Cl-Si(100)(2×1) with one Si-Cl bond on each dimer atom, recoil ejection of Cl from the surface, Cl knocked outward at 0° to the surface normal, no atom higher, 1 Cl-Si bond to the substrate, 1.18 nm² supercell at 0 K; PBEsol on r2SCAN geometries (remark: the same calculation in r2SCAN missed its lab check on differences between elements' cohesive energies); neutral Cl removal energy at frozen geometry: 4.33 eV
initially bare Cu(111), then modified (added F: 4.6 per nm²), recoil ejection of F from the surface, kick along the outward normal to the F atom, which has 3 F-Cu bonds to the surface and is outermost, 0.66 nm² cell at 0 K; RPBE on r2SCAN geometries (remark: the same calculation in r2SCAN missed its lab check on differences between elements' cohesive energies); neutral F removal energy at frozen geometry: 3.59 eV
β-Si3N4(0001) with 6.0 Cl and 6.0 NH per nm², recoil ejection of Cl from the surface, Cl knocked outward at 0° to the surface normal, no atom higher, 1 Cl-Si bond to the substrate, 1.50 nm² supercell at 0 K; PBEsol on r2SCAN geometries (remark: not checked against measurements); neutral Cl removal energy at frozen geometry: 5.10 eV
α-cristobalite SiO2(101) with 4.9 OCH3 per nm², recoil ejection of CH3 from the surface, entire CH3 fragment knocked perpendicularly away from the surface, initially held by 1 C–O bond with its C atom 1.02 Å lower than the highest atom, lateral cell area 1.63 nm², 0 K; r2SCAN (remark: not checked against measurements); energy to remove a neutral CH3 fragment to infinity without any relaxation: 4.51 eV
Si0.5Ge0.5(100)-(2×1), with one H on each dimer atom, then modified (H replaced by F: 0.8 per nm²), recoil ejection of F from the surface, momentum imparted along the outward normal to F lying 0.06 Å below the uppermost atom and held to the surface by 1 F-Si bond, 1.22 nm² surface cell at 0 K; RPBE on r2SCAN geometries (remark: not checked against measurements); neutral F removal energy at frozen geometry: 5.59 eV